| formula | symmetry | case | functional | remark | result |
|---|---|---|---|---|---|
| ordered RbGaBr2.5Cl0.5 | P1, #1 | - | r²SCAN+D3(BJ)-ATM | - | mean electronic relative permittivity 2.809; long-wavelength refractive index (mean over directions) 1.676 |
| Al3AgAs2Se2 | P-4m2, #115 | - | DFT-PBEsol | doubtful | mean electronic relative permittivity 8.454; long-wavelength refractive index (mean over directions) 2.908 |
| BaCaIn2Al2Te8 | P422 | - | DFT-PBEsol | doubtful | mean electronic relative permittivity 9.564; long-wavelength refractive index (mean over directions) 3.093 |
| MgPO3 | R-3, #148 | - | DFT (LDA) | - | mean electronic relative permittivity 4.988; long-wavelength refractive index (mean over directions) 2.233; birefringence (extraordinary less ordinary index) -0.077 |
| K2TiH6 | P-62m | on the lattice of K2HfH6 | DFT (LDA) | - | mean electronic relative permittivity 4.363; long-wavelength refractive index (mean over directions) 2.089; birefringence (extraordinary less ordinary index) 0.436 |
| TaTiLaO6 | P-31c, #163 | - | HLE16 | - | mean electronic relative permittivity 5.354; long-wavelength refractive index (mean over directions) 2.314; birefringence (extraordinary less ordinary index) -0.221 |
| ordered LiInS1.5Se0.5 | C2, #5 | - | DFT-PBEsol | - | mean electronic relative permittivity 5.383; long-wavelength refractive index (mean over directions) 2.320 |
| ordered Mg0.5Zn0.5Hf0.5Ti0.5N2 | P2/m, #10 | -1.2% biaxial strain in the (001) plane | DFT (r2SCAN) | doubtful | mean electronic relative permittivity 9.488; long-wavelength refractive index (mean over directions) 3.080 |
| ScMoN3 | Pmc21 | - | DFT-PBEsol | doubtful | mean electronic relative permittivity 11.77; long-wavelength refractive index (mean over directions) 3.431 |
| Ga2MgSiO6 | I4/m, #87 | - | r²SCAN+D3(BJ)-ATM | doubtful | mean electronic relative permittivity 4.864; long-wavelength refractive index (mean over directions) 2.205 |
| Ga6Ca4O13 | I-43m, #217 | - | DFT-PBEsol | - | mean electronic relative permittivity 3.102; long-wavelength refractive index (mean over directions) 1.761; birefringence (extraordinary less ordinary index) 0.000 |
| lanthanum fluoride selenide | P-6m2, #187 | - | r²SCAN+D3(BJ) | - | mean electronic relative permittivity 5.804; long-wavelength refractive index (mean over directions) 2.409 |
| ordered Ba0.5Sr0.5ICl | R3m, #160 | - | DFT (LDA) | - | mean electronic relative permittivity 3.425; long-wavelength refractive index (mean over directions) 1.851; birefringence (extraordinary less ordinary index) -0.007 |
| lead sesquioxide | P21/c, #14 | - | DFT-PBEsol | doubtful | mean electronic relative permittivity 7.601; long-wavelength refractive index (mean over directions) 2.757 |
| PbCs2BrI3 | Immm, #71 | - | DFT (LDA) | doubtful | mean electronic relative permittivity 4.389; long-wavelength refractive index (mean over directions) 2.095 |
| ordered MgInBr2.5Cl0.5 | I4/mmm, #139 | - | GAM | - | mean electronic relative permittivity 4.074; long-wavelength refractive index (mean over directions) 2.018; birefringence (extraordinary less ordinary index) 0.011 |